Relaxed structures from a DFT study of the aqueous cleavage of the Si-O bond of Si(CH2CH2CF3)(CH3)2-OSiH3 (a cluster model of a silylated oxide or low-k film) by F⁻; 3 further explicit waters

They can include metastable forms and fragments. Learned potentials proposed many of the starting structures.

The reactants' complex (5 C, 4 F, 19 H, 4 O and 2 Si atoms, charge -1, singlet), relaxed in B3LYP-D4 in a continuum of water:
34
pbc="F F F"
C 0.077 2.241 -1.668
Si 1.233 0.956 -0.976
C 2.983 1.211 -1.551
C 1.164 0.92 0.895
C -0.245 0.782 1.478
C -0.274 0.758 2.984
F 0.247 1.877 3.543
F 0.413 -0.284 3.512
F -1.543 0.655 3.466
O 0.716 -0.552 -1.501
Si 0.211 -1.266 -2.899
F -2.052 -2.605 0.658
O -2.808 -0.663 -0.886
O 0.552 -2.622 0.542
O -2.83 -2.188 3.086
H 0.34 3.239 -1.281
H -0.967 2.029 -1.387
H 0.134 2.277 -2.769
H 3.361 2.193 -1.222
H 3.041 1.176 -2.652
H 3.651 0.433 -1.148
H 1.808 0.096 1.244
H 1.632 1.856 1.248
H -0.732 -0.147 1.146
H -0.893 1.618 1.171
H -0.755 -0.395 -3.61
H -0.427 -2.556 -2.556
H 1.375 -1.514 -3.788
H -2.495 -1.398 -0.287
H -2.17 0.052 -0.757
H -0.442 -2.636 0.601
H 0.731 -1.906 -0.093
H -2.524 -2.336 2.146
H -2.512 -1.301 3.309

The products' complex (5 C, 4 F, 19 H, 4 O and 2 Si atoms, charge -1, singlet), relaxed in B3LYP-D4 in a continuum of water:
34
pbc="F F F"
C 2.917 0.797 -1.418
Si 1.215 0.505 -2.088
C 1.044 0.886 -3.892
C 0.548 -1.189 -1.671
C 0.625 -1.558 -0.185
C 0.042 -2.913 0.125
F 0.656 -3.92 -0.547
F -1.275 -3.003 -0.186
F 0.144 -3.22 1.441
O -1.661 0.63 2.348
Si -1.758 -0.647 3.324
F 0.22 1.571 -1.286
O -2.845 2.909 2.962
O -2.394 0.607 -0.203
O 0.627 1.792 1.669
H 2.952 0.634 -0.329
H 3.255 1.824 -1.629
H 3.628 0.099 -1.891
H 1.356 1.921 -4.105
H 1.683 0.208 -4.481
H 0.003 0.757 -4.23
H -0.496 -1.232 -2.026
H 1.115 -1.916 -2.277
H 1.665 -1.578 0.172
H 0.077 -0.838 0.44
H -0.418 -1.139 3.775
H -2.529 -0.355 4.575
H -2.439 -1.817 2.687
H -2.172 3.432 3.421
H -2.389 2.039 2.75
H -2.131 0.585 0.763
H -1.607 0.951 -0.652
H -0.22 1.333 1.944
H 0.561 1.845 0.703

An intermediate (5 C, 4 F, 19 H, 4 O and 2 Si atoms, charge -1, singlet), relaxed in B3LYP-D4 in a continuum of water:
34
pbc="F F F"
C -0.915 1.897 1.964
Si 0.091 0.991 0.654
C 1.259 2.014 -0.425
C 0.05 -0.915 0.761
C -1.236 -1.618 0.324
C -1.218 -3.104 0.569
F -2.363 -3.708 0.151
F -1.084 -3.43 1.881
F -0.206 -3.738 -0.077
O -1.192 1.049 -0.642
Si -2.709 1.571 -0.852
F 1.593 0.812 1.884
O 2.559 -1.118 -1.952
O -0.026 -0.279 -2.806
O 3.502 -0.402 0.561
H -0.363 2.045 2.903
H -1.834 1.332 2.196
H -1.231 2.887 1.593
H 0.696 2.819 -0.923
H 1.695 1.39 -1.222
H 2.089 2.46 0.141
H 0.9 -1.309 0.182
H 0.26 -1.164 1.812
H -1.428 -1.489 -0.75
H -2.116 -1.232 0.86
H -2.826 3.054 -0.743
H -3.665 0.989 0.134
H -3.178 1.184 -2.212
H 2.87 -0.853 -1.051
H 2.586 -2.086 -1.945
H 0.854 -0.552 -2.468
H -0.454 0.189 -2.052
H 4.23 0.229 0.461
H 2.81 0.081 1.089

A reactant or product on its own (5 C, 3 F, 13 H, 1 O and 2 Si atoms, singlet), relaxed in B3LYP-D4 in a continuum of water:
24
pbc="F F F"
C 1.3 1.861 0.999
Si 1.043 0.35 -0.054
C 2.277 0.244 -1.443
C -0.697 0.297 -0.756
C -1.802 0.377 0.301
C -3.194 0.313 -0.276
F -3.443 -0.852 -0.925
F -4.148 0.423 0.682
F -3.44 1.302 -1.17
O 1.231 -0.974 0.943
Si 1.096 -2.605 1.02
H 1.155 2.775 0.399
H 2.322 1.883 1.412
H 0.588 1.888 1.839
H 3.309 0.241 -1.055
H 2.13 -0.675 -2.035
H 2.17 1.107 -2.121
H -0.795 -0.633 -1.342
H -0.792 1.131 -1.472
H -1.748 1.317 0.871
H -1.731 -0.449 1.026
H 2.011 -3.254 0.046
H -0.296 -3.029 0.72
H 1.455 -3.039 2.391

A reactant or product on its own (5 C, 4 F, 10 H and 1 Si atoms, singlet), relaxed in B3LYP-D4 in a continuum of water:
20
pbc="F F F"
C 2.108 -1.832 -0.331
Si 1.25 -0.197 -0.155
C 1.715 0.715 1.392
F 1.747 0.74 -1.419
C -0.6 -0.384 -0.349
C -1.395 0.92 -0.218
C -2.878 0.741 -0.425
F -3.555 1.907 -0.281
F -3.432 -0.131 0.454
F -3.186 0.275 -1.661
H 3.202 -1.707 -0.301
H 1.838 -2.323 -1.28
H 1.818 -2.501 0.496
H 1.245 1.711 1.428
H 2.807 0.843 1.462
H 1.379 0.147 2.276
H -0.932 -1.111 0.413
H -0.787 -0.852 -1.331
H -1.274 1.367 0.781
H -1.07 1.671 -0.954
